Simulation summary

Crystal; Symmetry; Case; Method; Remark; Result
Pt2Si3; P63/mmc, hexagonal; Co substituting for Si (4-fold site), on 1 of 18 sublattice sites; DFT (r2SCAN); -; density of states within about 0.4 eV of the Fermi energy 0.332 states/eV per atom
Al6CuNi3Ru2; P4mm, tetragonal; neutral Cu on the Al site (site 1 of 6), simulation box of 48 atoms; hybrid DFT (HSE06); -; density of states within about 0.4 eV of the Fermi energy 0.307 states/eV per atom
(11-20)-oriented CsSe4TlY2 surface; P-6m2, hexagonal; slab thickness = 10.3 Å; DFT-PBEsol; -; surface energy σ 0.56 J/m²
(100)-oriented Cu8Ge surface; I4/mmm, tetragonal; slab thickness = 7.6 Å; r²SCAN+SOC; -; workfunction 4.50 eV
(11-20)-oriented Cd3HgS2Se2 surface; R3m, rhombohedral; slab thickness = 8.4 Å; HSE12; -; ionization energy 6.48 eV
ScGeO; -; (100) film, about 7 Å thick (on the ordered crystal's own axes), with La for the outermost Sc; DFT (r2SCAN); doubtful; workfunction 2.26 eV
Cd5OS4; I-4m2, tetragonal; -; DFT-PBEsol; without LO-TO splitting; highest optical phonon frequency at Γ 360 cm⁻¹
CsRbLiCdF6; F-43m; -; DFT-PBEsol; doubtful: the cell and its end members may not have kept one structure; mixing energy relative to Rb2LiCdF6 and Cs2LiCdF6 in the Fm-3m structure 3.397 meV/atom
TaNb3As2P2; C2; Pb substituting for As (site 2 of 2), 1 in 8; PET-MAD-S 1.6 (machine-learned potential); -; substitution energy E_sub 3.24 eV
(001)-oriented B2NbNi surface; Pnma, orthorhombic; slab thickness = 4.1 Å; SevenNet-l3i5 (machine-learned potential); -; surface energy σ 2.49 J/m²
BaO8S2V; R-3, rhombohedral; neutral S vacancy, 36-site supercell, all Δμ = 0 relative to the elemental phases; hybrid DFT (HSE06); -; formation energy E_f 3.12 eV
Au2MgSc3; P4/mmm, tetragonal; neutral Au on the Sc site (14-fold site), simulation box of 54 atoms; rMS-RPBEl; -; density of states within about 0.4 eV of the Fermi energy 0.717 states/eV per atom